First-principles data

MgZn₂MnS₄ (I4̄2m) / r2SCAN meta-GGA / m_h (∥ ab): 2.5 m_0 / hole effective mass along the c axis: 0.99 m_0
Li₄MnO₄ (P1̄) / r2SCAN+U / effective mass of holes at an angle of 5° to [011̄]: 1.7 m_0 / hole effective mass at 8° from the a axis: 4.0 m_0 / effective mass of holes at an angle of 22° to [11̄1̄]: 8.1 m_0
CuCo₂(PO₄)₂ (P1̄) / r2SCAN+U / hole effective mass at 14° from the a axis: 1.5 m_0 / effective mass of holes at an angle of 16° to [11̄0]: 4.3 m_0
NaSr₂AcO₄ (P2/m) / r2SCAN meta-GGA / hole effective mass along [101̄]: 0.40 m_0 / effective mass of holes at an angle of 2° to [101]: 13 m_0 / m*_h,b: 24 m_0
TiGeO₄ (I4̄m2) / r2SCAN meta-GGA / m_h (∥ ab): 2.8 m_0 / hole effective mass along the c axis: 3.6 m_0
EuInBr₃ (Cmcm) / r2SCAN+rVV10 / a-axis hole effective mass: 16 m_0 / hole effective mass along the c axis: 27 m_0
C₁₈H₁₂N₂O₂ (P1̄) / r2SCAN+rVV10 / effective mass of holes at an angle of 6° to [11̄0]: 1.8 m_0 / hole effective mass at 22° from the a axis: 3.4 m_0
Ni(NH₃)₂C₂O₄ (C2/c) / r2SCAN+U+rVV10 / m*_h,b: 3.4 m_0 / effective mass of holes at an angle of 18° to [101]: 3.7 m_0 / effective mass of holes at an angle of 10° to [101̄]: 9.3 m_0
BiGaO₃ (P4mm) / r2SCAN meta-GGA / m_h (∥ ab): 0.55 m_0 / hole effective mass along the c axis: 4.3 m_0
Pb2CdUS6 (R3) / r2SCAN+rVV10 / m_h (∥ ab): 2.7 m_0 / hole effective mass along the c axis: 12 m_0
LiMgVF₆ (P4₂nm) / r2SCAN+U / m_h (∥ ab): 12 m_0
AlPNCl₅ (P1̄) / r2SCAN+rVV10 / effective mass of holes at an angle of 12° to [11̄0]: 2.2 m_0 / effective mass of holes at an angle of 18° to [011̄]: 5.2 m_0 / effective mass of holes at an angle of 13° to [101]: 16 m_0
Te₂Br (ditellurium bromide) (Cm) / r2SCAN+rVV10 / hole effective mass along [101̄]: 1.2 m_0 / hole mass m_h (⊥ to that direction): 0.46 m_0
La2InGaO6 (P21/c) / r2SCAN meta-GGA / m*_h,b: 2.7 m_0 / effective mass of holes at an angle of 5° to [101̄]: 3.5 m_0 / hole effective mass at 25° from the a* axis: 4.4 m_0
Ba2In2O5 (C2/m) / r2SCAN meta-GGA / m*_h,b: 1.6 m_0 / a-axis hole effective mass: 3.2 m_0 / effective hole mass along the ab-plane normal: 9.8 m_0
CsZnUTe₃ (Cmcm) / r2SCAN+rVV10 / a-axis hole effective mass: 0.56 m_0 / hole effective mass along the c axis: 8.3 m_0